{"formula": "monoclinic GST", "sg": "Cm", "case": "neutral Te vacancy defect (site 4 of 5), 36-atom host supercell, chemical potentials taken from the elemental phases", "xc": "PET-OMat-S (machine-learned potential)", "formation energy E_f [eV]": 1.3}
{"formula": "hexagonal boron nitride", "sg": "P-6m2", "case": "nanosheet, 2-layer slab", "xc": "rev-vdW-DF2", "hole conductivity effective mass (directional harmonic mean) [mₑ]": 1.323}